DFT results

Ag₃In intermetallic (Cm, monoclinic) | DFT (PBEsol) | minimum Ag–neighbor distance d_min 2.812 Å